compound & theory & remark & adsorption energy from the free atom (negative if bound) [eV] \\
\hline
single Al adatom on Al(111) at +3% biaxial strain & r²SCAN+rVV10 & this method missed its lab check on metal adatoms & -3.055 \\
yttrium adatom on rhodium (110) & RPBE & the same calculation in r2SCAN+rVV10 missed its lab check on metal adatoms & -6.025 \\
single Ti adatom on monolayer h-BN under 1.5% of biaxial tension & HSE06+D3(BJ)//r²SCAN+rVV10 & the same calculation in r2SCAN+rVV10 missed its lab check on metal adatoms & -0.735 \\
isolated Ti adatom on Ru(0001) under 1.5% biaxial tensile strain & RPBE & the same calculation in r2SCAN+rVV10 missed its lab check on metal adatoms & -5.671 \\
a single Re adatom on Ni(111) & r²SCAN+rVV10 & this method missed its lab check on metal adatoms; functionals disagree on its spin & -4.354 \\
single magnesium adatom on the silicon (100)-(2×1) surface with one chlorine atom bonded to every dimer atom & r²SCAN+rVV10 & this method missed its lab check on metal adatoms; the adatom is metastable, as it's lower once it enters or rearranges the surface; may depend on the cell and k-mesh & -1.255 \\
single tantalum adatom on copper (110) subjected to 3% in-plane biaxial compression & RPBE & the same calculation in r2SCAN+rVV10 missed its lab check on metal adatoms; the adatom is metastable, as it's lower once it enters or rearranges the surface; the adatom is partly embedded, or the surface buckles under it & -4.955 \\
indium adatom on gold (100) & r²SCAN+rVV10 & this method missed its lab check on metal adatoms & -3.516 \\
isolated Ge adatom on the bare GaAs(110) surface & rev-vdW-DF2 & not checked against measurements & -2.743 \\
nickel adatom on silver (100) & r²SCAN+rVV10 & this method missed its lab check on metal adatoms & -2.947 \\
a single Sb adatom on W(211) & GGA-PBEsol & not checked against measurements & -5.518 \\
single platinum adatom on tantalum (110) subjected to 1.5% in-plane biaxial compression & GGA-PBEsol & the same calculation in r2SCAN+rVV10 missed its lab check on metal adatoms & -7.664 \\